formula & symmetry & case & functional & result \\
\hline
GaN & - & F_i–B_Ga, charge 0, spin 1/2, about Cs symmetry, nucleus: Ga with 4 N at 1.90 to 1.94 Å, 1.9 Å from the atom with the most spin, mean of 2 alike & HSE06 & C_Q(⁶⁹Ga) -21.7 MHz; quadrupolar asymmetry parameter η_Q 0.66; integrated spin magnetization in the atom's Voronoi volume -0.005 electrons; local s-channel spin population (PAW-sphere projection) -0.004 electrons; p-orbital spin population in the atom's PAW sphere -0.009 electrons; atomic d spin population ρ_d (PAW sphere) 0.005 electrons \\
beta-Ga2O3 & C2/m & Zn on Ga's site next to Zn on Ga's site, charge -1, spin 1/2, on the Ga site with 4 O at a mean 1.84 Å and the Ga site with 4 O at a mean 1.84 Å, about Cs symmetry, nucleus: Ga with 6 O at 1.89 to 2.11 Å, 3.54 Å from the atom with the most spin & DD-PBE0 on HSE06 geometries & C_Q(⁶⁹Ga) -18.7 MHz; integrated spin magnetization in the atom's Voronoi volume -0.001 electrons \\